Calculated properties

Task: estimate the r2SCAN with HSE06 band edges result for a crystalline Pt3Ir electrode on a-Al2O3, interfacial oxygen 2 nm⁻² (remark: a learned potential made the glass; doubtful).
Answer: hole barrier 2.604 eV